Formula  Case  Method  Remark  net Bader charge of the copper atom in the ground state [e]  Bader charge on core-ionised Cu, counting the hole's positive charge [e]  Spread of the Cu 2p3/2 initial-state shifts across like atoms (highest minus lowest) [eV]
bare Cu(111)  surface Cu atom (bonded to 9 Cu, and to Cl of the adsorbate; level with the adsorbate-free surface's top heavy atom; one of 3 alike) beside the adsorbed product of the step TaCl5 → TaCl4* + Cl*, coverage 1.14 per nm²  r2SCAN on r2SCAN+rVV10 geometries  the product may have lower forms  0.14  0.64  0.14